DFT results

CH3C(CH)C(CH2)CH3 adsorbed on Ru/Si-terminated CsCl-type RuSi(110) by rev-vdW-DF2 -> minimum adsorbate–surface C–Si distance 1.89 Å, minimum adsorbate–surface C–Ru distance 2.25 Å, maximum C-C bond length within the adsorbate 1.52 Å
TaC (Fm-3m), vacancy-assisted Ni migration, occupying the Ta lattice site, associated with a missing Ta atom by optB86b-vdW on r²SCAN geometries (remark: the same calculation in r2SCAN missed its lab check; a lower path may be missing) -> extrinsic diffusion activation energy (fixed vacancy concentration) 3.96 eV
H2S adsorbed on α-quartz SiO2(10-10) with 7.6 vicinal silanols per nm², undissociated, 0.76 molecules/nm² by HSE06-D3//r²SCAN+rVV10 (remark: the same calculation in r2SCAN+rVV10 missed its lab check) -> adsorption energy E_ads (negative = exothermic) -0.40 eV
one Ag-for-Si substitution 2.7 Å deep in IrSi(011) with Si termination, cell edges b₀ < a₀ < c₀ by rev-vdW-DF2 -> perpendicular height of silver measured from the outermost atoms of the clean surface -2.44 Å, shift of Ag from its lattice site 0.24 Å, Ag–Ir nearest-neighbour distance 2.64 Å, Ag–Si nearest-neighbour distance 2.88 Å, partial charge on Ag from Bader analysis 0.07 e, largest host-lattice atomic displacement u_max 0.48 Å
C at the coincidence heterointerface of Ir(111) on Si-terminated 3C-SiC(111), solute coverage 1 atom per 0.77 nm², 4:3 coincidence cell, 30° rotation, SiC strained 1.9% and 1.9% by DFT (PBEsol) (remark: the same calculation in r2SCAN missed its lab check; an idealized interface, with no sites tried inside the SiC; the conductor would break within itself first; includes a transfer of charge that parted faces wouldn't have) -> effect of solute on work of separation, per solute atom, Rice-Wang (positive = cohesion-enhancing, negative = embrittling), SiC-side fracture surface carrying the solute -1.46 eV
aqueous cleavage of the Si-O bond of SiF2-O in the ring SiF2O(SiH2O) (a cluster model of strained SiO2) by F⁻, extra explicit waters: 3, etchant: 1 M, mechanism: associative by r²SCAN-D4/SMD//B3LYP-D4 (remark: this method missed its lab check) -> ΔG of the reactant complex vs. separated reactants (25 °C) 36.4 kJ mol⁻¹, ΔG(separated reactants → intermediate adduct) at 25 °C -74.2 kJ mol⁻¹, ΔG(isolated reactants → transition state 2) for cleavage of the Si–O bond at 25 °C -61.4 kJ mol⁻¹, Gibbs energy ΔG of the post-reactive complex relative to the reactants at infinite separation (25 °C) -141.8 kJ mol⁻¹
Ir (Fm-3m), free-standing 1.09 nm thick (110) film, 8-atomic-layer slab, ordered F adsorption on the top side at a coverage of 9.5 × 10¹⁴ atoms/cm², conduction along [001] at 300 K by PBEsol + non-self-consistent spin-orbit coupling on rescaled r²SCAN geometries (remark: not checked against measurements; functionals differ widely on its moments; for the clean film: a lower magnetic state may have been missed) -> ballistic conductance relative to the clean film along the same crystal direction 0.809
lutetium-doped wurtzite AlN (33.3% of cation sites), (0001) film, +3% biaxial strain, one Al32Lu16N48 SQS by DFT (PBEsol) (remark: the same calculation in r2SCAN+rVV10 missed its lab check) -> electromechanical coupling factor kt² 30.9 %